First-principles data

r²SCAN+rVV10 with HSE06 band edges predicts that Ag (001) in contact with BeAl2O4 (101) has an electron injection barrier of 4.62 eV.
r²SCAN+rVV10 with HSE06 band edges gives Pm-3m Pd3Sn(100) on I4/mmm Ba2SnO4(001) (remark: this method failed a lab check: a barrier's change between two metals on one substrate) an electron injection barrier of 2.05 eV and a hole injection barrier of 2.37 eV.
r²SCAN+rVV10 with HSE06 band edges predicts that Au (100) deposited on SrTe (100), lattice match 2 (remark: this method failed a lab check: a barrier's change between two metals on one substrate) has an electron injection barrier of 0.785 eV and a hole injection barrier of 1.41 eV.
r²SCAN with HSE06 band edges gives Sm/Ga2AsSb (001) (remark: this method failed a lab check: a barrier's change between two contacts on one III–V crystal; this method failed a lab check: a barrier's change between two nitrides or other such compounds on Si or Ge; 4f levels left out) an electron injection barrier of -0.285 eV and a hole injection barrier of 0.697 eV.
r²SCAN+rVV10 with HSE06 band edges gives NdZn (110) deposited on MgNb2O6 (010) (remark: this method failed a lab check: a barrier's change between two metals on one substrate; 4f levels left out) an electron injection barrier of 0.488 eV and a hole injection barrier of 4.69 eV.
r²SCAN+rVV10 with HSE06 band edges gives Ta(110) on LaAlO3(10−14) (rhombohedral perovskite structure) an electron injection barrier of 1.04 eV.
r²SCAN+rVV10 with HSE06 band edges predicts that LaRh (010) deposited on AgGaSe2 (110) (remark: this method failed a lab check: a barrier's change between two metals on one substrate) has an electron injection barrier of 0.0737 eV and a hole injection barrier of 1.31 eV.
r²SCAN+rVV10 with HSE06 band edges gives Fm-3m CoSi2(111) on I41/amd NbBO4(100) (remark: this method failed a lab check: a barrier's change between two metals on one substrate) an electron injection barrier of 0.427 eV and a hole injection barrier of 3.88 eV.